DFT results

monoclinic ZrO2 (P21/c), vacancy of O next to a vacancy of O, charge -1, spin 1/2, on the O site with 4 Zr at a mean 2.21 Å and the O site with 4 Zr at a mean 2.21 Å, about Ci symmetry, nucleus: Zr with 7 O at 2.05 to 2.28 Å, 4.07 Å from the atom with the most spin, mean of 2 alike
functional: DD-PBE0 on HSE06 geometries
remark: hardly checked against measurements for such a metal; the orbital term is left out, and may be large; the isotropic part lacks core polarization
axial hyperfine parameter b of ⁹¹Zr (defined by A∥ = a + 2b): 0.12 MHz